| Formula | Space group | Case | Method | Remark | Result |
|---|---|---|---|---|---|
| KTlSc3Te6 | C2 | spin-orbit: if heavy | Ziman's formula (on r2SCAN's electron-phonon coupling, with PBEsol's spin-orbit correction) | - | d ln ρ_e-ph/dT at T = 300 K (r2SCAN, SOC-corrected where applicable) 0.353 % per K |
| Nb6IrSi | Pm-3 | - | r2SCAN | - | total magnetic moment per atom 0.00 Bohr magnetons per atom |
| Y4BiTiTe4 | I4/m | wavelength: 633, thickness: 10 | r2SCAN | - | colour coordinate b* -8; CIE 1976 a,b chroma 8; flat-surface solar absorptance 56 %; T_vis (daylight, 10 nm thick film) 61 %; spectrally averaged (400–700 nm) volume-normalised absorption of a small nanosphere in water 14.4 μm² per μm³; spectrally averaged (700–1350 nm) volume-normalised absorption of a small nanosphere in water 16.9 μm² per μm³ |
| KCuO2 | Pmmm | temperature: 300 | r2SCAN | - | largest eigenvalue of κ_lat (r2SCAN, phonon BTE, T = 300 K) 31.94 W m⁻¹ K⁻¹; isotropic average of the lattice thermal conductivity tensor at 300 K without isotopic disorder (phonon Boltzmann equation, r2SCAN meta-GGA) 13.70 W m⁻¹ K⁻¹; four-phonon contribution to the total scattering rate of heat-carrying phonons at 300 K (BTE, r2SCAN) 15.3 %; mean free path above which phonons carry half of the heat at 300 K (Boltzmann transport, r²SCAN) 12.0 nm; r2SCAN phonon thermal conductivity in the a direction at 300 K from Boltzmann transport theory 3.56 W m⁻¹ K⁻¹; r2SCAN lattice thermal conductivity κ_L in the b direction at 300 K from the phonon Boltzmann equation 5.06 W m⁻¹ K⁻¹ |
| Bi2CdSe4 | Fd-3m | - | r2SCAN | - | total magnetic moment per atom 0.00 Bohr magnetons per atom |
| BiTiF7 | P2_1 | (001) face | r2SCAN | - | γ_surf 0.17 J/m² |
| HfSbTe | P4/nmm | - | r2SCAN | - | total magnetic moment per atom 0.00 Bohr magnetons per atom |
| tetragonal zircon bismuth vanadate | - | (301) face | r2SCAN | - | γ_surf 0.45 J/m² |
| Co7ZnB4 | Cmmm | (011) face | r2SCAN | - | γ_surf 2.38 J/m² |
| FeNiB2 | Pmc2_1 | - | revTPSS | the magnetic order is undecided | total magnetic moment per atom 0.00 Bohr magnetons per atom |
| Th3PaC4 | R-3m | - | r2SCAN | - | E_form -0.47 eV per atom |
| CaTi2O5 | Pbam | - | r2SCANh, of the electrons alone, at long wavelengths | - | n_max − n_min 0.240; refractive index n 2.140 |
| GdFeNi4 | Pmma | (211) face | r2SCAN | - | γ_surf 2.09 J/m² |
| B4ON3F | Cm | - | r2SCAN+rVV10 | - | theoretical density 2.31 g/cm^3; energy above the lowest-energy combination of other phases 42 meV per atom; E_coh per atom 6.64 eV per atom |
| Ta2NbB3O12 | I41/amd | - | r2SCAN | - | E_form -2.89 eV per atom |
| Rb2AgVSe4 | P4_2/nnm | - | HSE06 | - | calculated minimum direct energy gap 1.82 eV; calculated band gap in the presence of spin-orbit coupling 0.90 eV |
| ordered Ba0.5Ca0.5NbO3 | Pmn2_1 | - | r2SCAN | - | minimum plasma energy over polarizations 4.12 eV; ratio of the two largest principal plasma energies (smaller/larger) 0.98; flat-surface solar absorptance 43 %; T_vis (daylight, 10 nm thick film) 95 %; plasmonic FOM (−Re ε/Im ε) at 633 nm 1.55; optical reflectance for 633 nm light 56 % |
| V3WN4 | P-6m2 | (11-21) face | r2SCAN | - | γ_surf 3.00 J/m² |
| ScNbC2 | R-3m | - | PBEsol | - | atomic volume 11.5 Å³ per atom |
| Zr2O | Pnnm | (110) face | r2SCAN | - | γ_surf 1.90 J/m² |
| Ta9Fe11Sb10 | P-4m2 | - | r2SCAN | - | incompressibility 183 GPa |
| Tl2CuAuO2 | F222 | - | r2SCAN+U | - | atomic volume 20.4 Å³ per atom |
| LiNiGe | P4/nmm | - | PBEsol | - | shear modulus G 18 GPa; Young's modulus E 47 GPa |
| Ti3SeS5 | Pmn21 | (010) surface | r2SCAN+rVV10 | - | γ_surf 0.31 J/m² |